Simulation summary

Task: estimate the r²SCAN+rVV10 result for HgKr3 in P63/mmc.
Answer: theoretical density 4.44 g/cm^3, signed distance to the hull of all other phases (positive above) 117 meV atom⁻¹ and E_coh per atom 0.17 eV/atom

Q: What does DFT (r2SCAN) give for Ni3Si7P10 in P1 (without spin polarization)?
A: The formation enthalpy is -0.30 eV/atom.

Q: What does r²SCAN+rVV10 give for K5Ti3O6F5 in P21?
A: The total (electronic + ionic) dielectric constant is 13.8.

Task: estimate the DFT (r2SCAN) result for TlPaO4 in P4/nbm.
Answer: total (electronic + ionic) dielectric constant 49.1

Measurements on MnO (cubic, Fm-3m) find a formation enthalpy of -1.996 eV/atom (298 K).
Task: estimate the DFT (r2SCAN) result for wurtzite manganese(II) oxide.
Answer: formation enthalpy -1.90 eV/atom

Task: estimate the DFT (r2SCAN) result for NiW2Hf3Si3 in Amm2.
Answer: average volume per atom 15.8 Å^3/atom

Q: What does DFT (r2SCAN) give for ScYS2 in P-6m2?
A: The average volume per atom is 19.6 Å^3/atom.

Q: What does DFT (r2SCAN) give for Bi2CuZr6 in P-62m?
A: The theoretical density is 8.46 g/cm^3, the signed distance to the hull of all other phases (positive above) is -36 meV atom⁻¹, the E_coh per atom is 5.10 eV/atom and the DOS at the Fermi level is 0.76 per eV per atom.

Q: What does DFT (r2SCAN) give for Ca2HfZrN4 in R-3m?
A: The theoretical density is 6.42 g/cm^3, the signed distance to the hull of all other phases (positive above) is 1 meV atom⁻¹ and the E_coh per atom is 6.21 eV/atom.

Q: What does r²SCAN+U give for MnLiIO6 in R3?
A: The theoretical density is 5.22 g/cm^3 and the signed distance to the hull of all other phases (positive above) is 114 meV atom⁻¹.

Q: What does HSE06, intrinsic part, bands filled at 300 K give for tantalum arsenide in I41md?
A: The spin Hall conductivity σ_SH from the HSE06 hybrid functional is -421 ħ/e S/cm and the HSE06 spin Hall conductivity with spin polarization parallel to the spin current is 136 ħ/e S/cm.

Task: estimate the r²SCAN+rVV10 result for CdAsS3 in C2/m (remark: without LO-TO splitting).
Answer: highest phonon wavenumber at q = 0 (without LO–TO splitting) 420 1/cm

Q: What does r²SCAN+rVV10 give for AuKF2 in I4/mcm?
A: The average volume per atom is 17.4 Å^3/atom.

Task: estimate the PBEsol, from the optical spectrum result for CaMgPd2 in Fm-3m (wavelength: 633, thickness: 10).
Answer: free-carrier plasma energy 6.43 eV

Q: What does r²SCAN with independent particles and HSE06's gap, where absorption reaches 1 per μm give for rubidium ditungstate in P21/c (remark: by direct transitions alone, 0.63 eV above the indirect gap)?
A: The photon energy at which the absorption coefficient reaches 1 μm⁻¹ is 4.56 eV.

Task: estimate the r²SCAN+rVV10 result for Pb2KSbTe4 in C2/m.
Answer: formation enthalpy -0.54 eV/atom